Calculated properties

1. rutile tin dioxide, yttrium incorporated on the tin sublattice, charge 0, spin 1/2, about Cs symmetry, nucleus: Sn with 6 O at 1.99 to 2.15 Å, 2.15 Å from the atom with the most spin: DD-PBE0 on HSE06 geometries (remark: the isotropic part lacks core polarization) isotropic ¹¹⁹Sn hyperfine coupling a 105 MHz, axial ¹¹⁹Sn hyperfine coupling b (A∥ = a + 2b) 5.27 MHz